First-principles data

Calculations on Li4Fe3AlO8 (P-4m2) with HSE06 hybrid DFT yield a volumetric mass density of 4.18 g cm⁻³ and a formation energy ΔEcp relative to the most competing phases of 24 meV/atom.